monoclinic CaMgO6 (C2, No. 5) by PBEsol+D3(BJ) (remark: doubtful: it includes the strain energy of another functional's geometry) → energy of mixing from CaO3 and MgO3 in the Aea2 structure -13.50 meV/atom